{"compound": "C11b Ti2Pd", "method": "r²SCAN", "bulk modulus B [GPa]": 152}
{"compound": "triclinic NiSiP2", "space_group": "P-1", "method": "r²SCAN", "magnetic moment [Bohr magnetons per atom]": 0.00}
{"compound": "TaMnP", "space_group": "Pnma", "method": "r²SCAN", "elastic shear modulus [GPa]": 125, "modulus of elasticity [GPa]": 311}
{"compound": "Ba2Au2BiSb", "space_group": "P-6m2", "method": "r²SCAN", "magnetic moment [Bohr magnetons per atom]": 0.00}
{"compound": "tetragonal Rb2CuAgC4", "space_group": "I4/mmm", "method": "DD-r²SCANH with spin-orbit coupling", "computed band-gap energy [eV]": 4.36}
{"compound": "cubic TlBa2IO6", "space_group": "Fm-3m", "method": "r²SCAN", "computed band-gap energy [eV]": 1.65}
{"compound": "MnFe3B4", "space_group": "Pmc21", "method": "GGA-PBE", "enthalpy of formation [eV/atom]": -0.41}
{"compound": "TiSiO4", "space_group": "Cmcm", "method": "r²SCAN", "enthalpy of formation [eV/atom]": -3.03}
{"compound": "SnMoN2S", "space_group": "P3m1", "method": "r²SCAN", "V/N [A^3/atom]": 15.6}
{"compound": "FeThI5Br", "space_group": "P-1", "method": "r²SCAN+U+rVV10", "density [g/cc]": 4.94, "decomposition energy (negative if stable) [meV per atom]": 77}
{"compound": "Fe2VAl", "space_group": "Fm-3m", "system": "pair: Al V", "method": "a learned potential", "minimum ΔE_swap for one atom pair (MLIP energies and geometries, no DFT relaxation) [eV]": 0.81, "MLIP energy of the most stable alternative ordering relative to the crystal (smallest cells, or any cell if clearly below the crystal, relaxed with the MLIP but not DFT) [meV per atom]": 30}
{"compound": "MgZr2N2Cl4", "space_group": "P-3m1", "method": "HSE", "computed smallest valence-to-conduction band separation at the same k-point [eV]": 3.17}